Calculated properties

When the (11-20) surface of Na3Li3Sb2 in P3m1 (10.1 Å film) is calculated with DFT (PBE), the average nearest-neighbor distance is 2.887 Å, the separation of the film's two opposite outermost atomic planes is 8.295 Å and the separation of the closest pair of atoms is 2.645 Å. We ran PBE0@PBE on the CdHgS₃Zn(010) surface in Imm2, #44 (7.9 Å film) and found that its electron affinity χ is 3.73 eV. When LaLu3N4 in Pm-3m is calculated with PET-OMat-S+D3(BJ) (machine-learned potential) (remark: doubtful: the cell and its end members may not have kept one structure), the mixing enthalpy with respect to Fm3̄m LuN and Fm3̄m LaN is 144.8 meV atom⁻¹. When the MgSeTe₂Zn₂(100) surface in Imm2, #44 (8.5 Å film) is calculated with DFT (PBEsol), the average nearest-neighbor distance is 2.525 Å, the separation of the film's two opposite outermost atomic planes is 6.902 Å and the separation of the closest pair of atoms is 2.398 Å.